Calculations on a neutral Nb vacancy (next to 4 Ge, 2 Nb, 4 Si and 2 Ti) in Ti4Nb4Si5Ge3 (space group Pm) (32-atom cell) with BLYP yield a DOS within ~0.4 eV of E_F of 0.631 states/eV per atom. With HSE06 hybrid DFT, we obtain for cubic KTaO3 a theoretical largest energy gap near the Fermi level of 3.565 eV and a theoretical gap between the highest occupied and lowest unoccupied levels of 3.565 eV. In experiments on it, the band gap is 3.5 eV (perovskite). Calculations on Nb3VMo2Si2 (space group No. 25) with DFT (PBEsol) yield a formation energy of -0.45 eV/atom. Calculations on a neutral O-site vacancy (VO) (site 2 of 2) in BaTa5O8 (space group No. 83) (28-atom cell, from the pure elements) with HSE06 hybrid DFT (remark: doubtful: it includes the strain energy of another functional's geometry) yield a formation energy of 5.87 eV. With HSE06 hybrid DFT, we obtain for Hf substituting for Zr (HfZr) in Mg2ZrIr3 (space group No. 10) (1 in 8) a DOS within ~0.4 eV of E_F of 0.242 states/eV per atom. With HSE06 hybrid DFT, we obtain for AgCuAl2Te4 (100) (space group No. 121) (15.2 Å film) an ionisation energy of 5.62 eV. Calculations on AuCu3Sn4 (space group No. 164) with HSE06 hybrid DFT yield a DOS within ~0.4 eV of E_F of 0.284 states/eV per atom. Calculations on the (110) surface of CoNi4 (space group I4/m) (7.8 Å film) with HISS (remark: doubtful: the cells may be in different spin or electronic states, so their differences needn't come from the stated change) yield a net spin moment of 1.15 μ_B/atom. Calculations on ZrCoZn4 (space group No. 51) with HSE06 hybrid DFT yield a bulk modulus K of 112 GPa. With r2SCAN meta-GGA, we obtain for BaPd2InGe (100) (space group No. 129) (4.5 Å film) a surface energy of 0.73 J m-2. Calculations on a neutral Al antisite on the P site (AlP) in ordered Ga0.5Al0.5P0.5As0.5 (space group No. 156) (36-atom cell) with DFT (PBEsol) (remark: doubtful) yield a largest on-site spin moment of 0.018 μ_B. With DFT (PBEsol), we obtain for KAsSeO6 (space group P312) a theoretical band gap of 2.77 eV. Calculations on Ta2PtAl3 (space group No. 194) with PET-OMat-S (machine-learned potential) yield a bulk modulus K of 174 GPa. With MACE-MPA-0 (machine-learned potential), we obtain for Ta substituting for Nb in Sr2NbN3 (space group C2/c) (1 in 4) a substitution energy of -0.61 eV. Calculations on a two-dimensional crystal of V3S2 (space group No. 139) (3 layers) with r2SCAN+D3(BJ) yield a work function φ of 4.36 eV. Calculations on LiNbIrAl (space group No. 216) with vdW-DF-C09 (remark: doubtful: it includes the strain energy of another functional's geometry) yield a formation energy of -0.63 eV/atom. With HSE06 hybrid DFT, we obtain for Fr2SbAs2 (space group No. 12) a formation energy of -0.41 eV/atom. With PBEsol+SOC, we obtain for InAl2AsSb2 (space group No. 44) (remark: doubtful: it includes the strain energy of another functional's geometry) a formation energy of -0.17 eV/atom. Calculations on P substituting for O (next to 3 Mg and 1 Ti) in inverse spinel Mg2TiO4 (space group Imma) (1 in 16) with DFT (PBEsol) yield a substitution energy of 7.56 eV. With DFT (PBEsol), we obtain for LaRuGe (space group No. 129) a DOS within ~0.4 eV of E_F of 0.708 states/eV per atom. With PET-OMat-S (machine-learned potential), we obtain for Y2Pd2In (space group No. 127) an atomic volume of 22.4 Å³ per atom. Calculations on HfZr3Zn2In5 (space group No. 6) with PET-OMat-S (machine-learned potential) yield an isotropic aggregate V_S of 2.426 km/s and a Debye temperature derived from elastic moduli of 290.5 K. Calculations on W2Mo2Co (010) (space group No. 8) (4.7 Å film) with HISS yield a theoretical band gap of 0.00 eV. With PBEsol+D3(BJ), we obtain for Se substituting for Cl (SeCl) (6-fold site) in Cs2InCl5 (space group No. 123) (1 in 20) a theoretical largest energy gap near the Fermi level of 2.140 eV and a theoretical gap between the highest occupied and lowest unoccupied levels of 0.000 eV. Calculations on Al substituting for Mg (site 2 of 4) in Ca3Mg7Ag4 (space group C2/m) (1 in 21) with r2SCAN meta-GGA yield a lattice parameter a of 16.79 Å, a lattice parameter b of 4.530 Å, a c-axis lattice parameter of 10.47 Å, an average nearest-neighbor distance at the 3-coordinate dopant site of 2.746 Å and a volume change per atom of -0.752 %. Calculations on Rh substituting for Sr in scheelite-type SrMoO4 (space group I41/a) (1 in 4) with DD-RSH-CAM yield a theoretical largest energy gap near the Fermi level of 5.141 eV, a theoretical gap between the highest occupied and lowest unoccupied levels of 5.141 eV, a total spin magnetic moment of the cell of 1 μ_B and a largest on-site spin moment of 0.764 μ_B. With MACE-MPA-0 (machine-learned potential), we obtain for Pd2Au3In2 (space group No. 12) (remark: without LO-TO splitting) an ω_max(Γ) of 145 cm-1. Calculations on HfSe4 (space group P4/mcc) with HISS yield an atomic volume of 24.3 Å³ per atom. Calculations on Ga substituting for In in In2Si2O7 (space group C2/m) (1 in 8) with r2SCAN meta-GGA yield a lattice parameter a of 6.602 Å, a lattice parameter b of 8.554 Å, a c-axis lattice parameter of 4.697 Å, an average nearest-neighbor distance at the 6-coordinate dopant site of 2.019 Å and a volume change per atom of -1.964 %. With r2SCAN meta-GGA, we obtain for Zr4FeCu3 (110) (space group No. 123) (9.0 Å film) (remark: doubtful) a surface energy of 1.71 J m-2. Calculations on Zn substituting for Al (ZnAl) (site 3 of 4) in Ru5Rh2Al7 (space group No. 10) (1 in 14) with HSE06 hybrid DFT yield a substitution energy of 2.12 eV. Calculations on Gd substituting for Ti in Ba2TiO4 (space group P21/c) (1 in 4) with PBEsol+SOC yield a total spin magnetic moment of the cell of 5.956 μ_B, a largest on-site spin moment of 6.674 μ_B and a maximum magnitude of the site-projected orbital moment of 0.013 μ_B.